DFT results

* bare Cu(100) surface, recoil ejection of Cu from the surface, 8.799 eV recoil of the topmost Cu atom (8 Cu-Cu bonds to the surface) at 50° to the outward normal, random open azimuth, 1.01 nm² supercell, 0 K, one trajectory: r2SCAN molecular dynamics (remark: may be off, as the trajectory didn't conserve energy well) atomic-sphere-projected spin magnetic moment of the copper at 15.43 fs into the trajectory 0.00 Bohr magnetons, atomic-sphere-projected spin magnetic moment of the copper at 32.56 fs into the trajectory 0.00 Bohr magnetons, atomic-sphere-projected spin magnetic moment of the copper at 46.33 fs into the trajectory 0.00 Bohr magnetons, atomic-sphere-projected spin magnetic moment of the copper at 62.44 fs into the trajectory 0.00 Bohr magnetons, atomic-sphere-projected spin magnetic moment of the copper at 81.45 fs into the trajectory 0.00 Bohr magnetons, atomic-sphere-projected spin magnetic moment of the copper at 101.61 fs into the trajectory 0.00 Bohr magnetons